Simulation summary

hexagonal LaCuSi (P6_3/mmc), As substituting for Si, 1 out of 8 | PBE | density of states within about 0.4 eV of the Fermi energy 0.563 states/eV per atom